crystal  case  theory  remark  thermochemical threshold energy at 0 K [eV]
the gas-phase dissociative electron attachment e⁻ + VO(OiPr)2 → VO(OiPr)⁻ + OiPr  -  PBE0-D3(BJ)//ωB97X-D3(BJ)  not checked against measurements  2.86
gas-phase dissociative ionization e⁻ + Rh(hfac)(cod) → Rh(cod) + hfac⁺ (rearranged) + 2 e⁻  cod: 1,5-cyclooctadiene, hfac: hexafluoroacetylacetonato  PBE0-D3(BJ)//ωB97X-D3(BJ)  not checked against measurements  14.70
YBr$_{2}$ + Br⁻ channel of DEA to gaseous YBr$_{3}$  -  PBE0-D3(BJ)//ωB97X-D3(BJ)  not checked against measurements  1.35
gas-phase dissociative electron attachment e⁻ + PHMe2 → PMe2⁻ + H  -  B2GP-PLYP-D3(BJ)//ωB97X-D3(BJ)  not checked against measurements  2.77